When strontium and niobium co-doped HfO2, monoclinic P21/c polymorph, 6.25% and 12.5% of cation sites respectively (stress-free, one quasi-random Hf26Nb4Sr2O64 cell) is calculated with DFT (LDA) (remark: not checked against measurements), the E − E_Pca2_1 is -59.7 meV per formula unit.
We ran DFT (r2SCAN) on V_O near the Al2O3/InP(001) interface (In-terminated InP) (5.8 Å into the amorphous Al2O3 from interface 1, the upper cation-terminated (001) face of InP against Al2O3, total charge +1, reaction: H in the O vacancy → the vacancy + H on a nearby anion) (remark: one path at one site in one model; the products have a lower arrangement; only H's modes are counted; not checked against measurements) and found that its zero-point energy correction to the forward activation energy, with hydrogen is -0.051 eV, its zero-point energy contribution to the forward reaction barrier for deuterium is -0.036 eV, its ZPE(transition state) − ZPE(final state) for hydrogen is -0.125 eV, its ZPE correction to the reverse activation energy (D) is -0.089 eV, its zero-point energy correction to the reaction energy, with hydrogen is 0.074 eV and its reaction-energy shift from zero-point motion for ²H is 0.052 eV.
We ran HISS on a near-interface oxygen interstitial in a-HfO2/ML-WSe2 (0.2 Å into the monolayer WSe2 from interface 1, bonded to 1 Hf + 1 Se at charge 0, bonded to 3 Hf at charge -2) (remark: one site in one model; the defect moves or rebonds away from this site; not converged with the cell's size; its depth differs with its charge; the same calculation in HSE06 missed its lab check) and found that its spacing of the (q/q−1) and (q+1/q) charge transition levels, U_eff = ε(q/q−1) − ε(q+1/q), at q = -1 is -2.60 eV.
We ran r2SCAN on HSE06 geometries on a substitutional Be impurity in diamond (C) (charge 0, spin 1, about Cs symmetry, nucleus: Be with 4 C at 1.61 to 1.74 Å, part of the defect, 1.74 Å from the atom with the most spin) and found that its A_iso(⁹Be) is 2.98 MHz, its ⁹Be dipolar HFC constant A_dip (A∥ = A_iso + 2A_dip) is 1.58 MHz, its e²qQ/h (⁹Be) is -1.59 MHz and its Voronoi spin population of the atom is 0.194 electrons.
When a substitutional Nb impurity at the Mg site in Zn3MgSe4 (P-43m) (an ordered alloy) is calculated with DD-RSH-CAM, the zero-phonon line for electron capture in charge state +2 is 2.55 eV, the Franck–Condon relaxation energy on electron trapping by the +2 charge state is 0.39 eV, the mean energy of the phonons coupled to electron capture by a center of charge +2 is 26 meV, the HR factor S, lower limit (e⁻ capture, charge state +2) is 15.0, the classical electron capture barrier ΔEb (initial charge +2) is 3.02 eV and the peak emission energy Eem for electron capture at charge +2 (if radiative) is 2.16 eV.
When the ligand transfer F* + BBr3 → Br* + BFBr2, which hands Br to a top Al atom (originally bonded to 4 F and 2 O) on amorphous-phase AlOF (1.39 nm² cell) is calculated with rev-vdW-DF2//r2SCAN+rVV10 (remark: r2SCAN+rVV10 missed its lab check on barriers; a lower path may exist; includes a rearrangement after desorption; one site of one small amorphous model; the saddle may be that of another motion; the starting site has a lower form), the maximum energy climb along the path through desorption, from any state to a later one is 0.85 eV.
We ran DFT (r2SCAN) on Ca on Ga's site next to Cd on Ga's site in wurtzite GaN (P63mc) (in its lowest form at each charge) (remark: not checked against measurements) and found that its relaxation volume (charge state -1, electron reservoir at the VBM) is 19.1 Å^3, its relaxation volume in charge state -1 with the Fermi level at the conduction band minimum is 13.4 Å^3, its slope of defect formation energy vs. (001) biaxial tensile strain, charge state -1, Fermi level at VBM is -392 meV/%, its strain derivative of the defect formation energy for uniaxial stress along [100] (tensile strain positive), charge state -1, EF at the VBM, minimum over defect orientations is -137 meV/% and its max ∂E_form/∂ε for [100] uniaxial stress, tension positive, maximum taken over orientations, charge state q = -1, εF = VBM is -130 meV/%.
We ran r2SCAN with HSE06 band edges on a substitutional Pb impurity at the Y site in YAG (Al5Y3O12) (with the pure elements as reservoirs) (remark: not checked against measurements) and found that its ΔHf (EF = E_VBM + Eg/2) is 7.97 eV and its thermodynamically stable charge state at EF = E_VBM + Eg/2 is -1 e.
When a random distribution of S on the Rh sublattice of Rh (Fm-3m) (12.0 per 100 lattice sites) is calculated with DFT-PBEsol (remark: many defects may have changed form on relaxing; not fully relaxed), the shortest S–S distance is 2.98 angstrom, the shortest S–Rh distance is 2.24 angstrom and the shortest Rh–Rh distance is 2.48 angstrom.
When Ta(NtBu)(NEt2)3 adsorbed on Si(100)-(2×1), with one F on each dimer atom (coverage 0.42 per nm², intact) is calculated with r2SCAN+rVV10 (remark: at best metastable, as a reacted form is lower in r2SCAN+rVV10), the closest bonding distance of adsorbate Ta to surface F is 2.32 angstrom, the closest bonding distance of adsorbate N to surface Si is 1.87 angstrom, the largest change in Ta-N bond length on adsorption is 0.355 angstrom, the largest change in C-N bond length on adsorption is 0.030 angstrom and the largest change in C-H bond length on adsorption is -0.013 angstrom.
We ran HSE06 on r2SCAN geometries on an O atom (bonded to 1 In and 3 Zn; to 1 In and 2 Zn without the defect; 2.77 Å from the defect) at an O vacancy holding one H (charge +1; as H on metal; the missing O was bonded to 1 In and 3 Zn; nearest metals Zn at 1.8 Å, Zn at 2.0 Å, In at 2.4 Å, Zn at 2.5 Å and Zn at 3.0 Å) in non-crystalline In-Zn oxide of metal composition In:Zn = 1:3 (remark: such values missed their lab check; a learned potential made the glass; the sign means little, as η is near 1) and found that its ¹⁷O quadrupole coupling constant (C_Q) is 3.06 MHz.
We ran DFT (r2SCAN) on an oxygen divacancy in monoclinic HfO2 (on the O site with 4 Hf neighbours at a mean 2.20 Å and the O site with 3 Hf neighbours at a mean 2.08 Å, net spin 1 μB at charge +1 and 0 μB at charge 0) (remark: the host also self-traps holes; such values missed their lab check) and found that its PL FWHM (0 K, hole capture, initial charge 0) is 0.43 eV.
We ran DFT (r2SCAN) on an O atom (bonded to 1 Ga and 3 Zn; 3.65 Å from the defect) at interstitial H (charge +1; as a hydroxyl; nearest metals Zn at 2.2 Å, Zn at 2.4 Å, Ga at 2.4 Å, In at 2.7 Å and Zn at 2.8 Å) in amorphous In-Ga-Zn oxide (In:Ga:Zn = 1:3:6) (remark: not checked against measurements; a learned potential made the glass; without the cell's charged background, about 0.2 eV higher per unit of positive charge; with the core hole its sign may differ) and found that its initial-state O 1s core-level binding energy shift relative to the O average in the defect-free film is 0.58 eV and its initial-state ΔBE(O 1s) vs. the same atom without the defect is 0.52 eV.
When the reaction cyclo[CH(SiI2)CHCHCHCH]* → (Cp)* + SiI2* on Si/Ti-terminated C54-TiSi2(131) (axes a < b < c) is calculated with rev-vdW-DF2, the length of the breaking Si-C bond in the transition state is 2.63 angstrom, the magnitude of the imaginary frequency at the transition state in the rigid-slab approximation is 215 cm^-1, the net adsorbate charge at the transition state from Bader analysis is -1.46 e and the ZPE difference between transition state and initial state is -0.05 eV.
When brittle cleavage along a (111) sheet of Zr solutes occupying Al lattice sites in Al (Fm-3m) (3.63 Zr per nm² or 1 per 4 primitive cells of the plane, neutral cell, cut between atomic planes 2.30 Å apart, with Zr in the crystal before cleaving) is calculated with DFT (r2SCAN) (remark: estimated from the stress that remains), the out-of-plane expansion at the sheet is 0.25 angstrom.
When the H interstitial in tungstenite (WS2) (P63/mmc) (net spin 0 μB at charge +1 and 1 μB at charge 0, in a metastable form at charge +1) is calculated with hybrid DFT (HSE06) (remark: one vibration describes it poorly; such values missed their lab check), the S (q = +1, from the q = 0 geometry) is 11, the effective harmonic phonon energy of the q = +1 potential energy curve in the +1/0 configuration coordinate diagram is 61 meV and the effective harmonic phonon energy of the q = 0 potential energy curve in the +1/0 configuration coordinate diagram is 60 meV.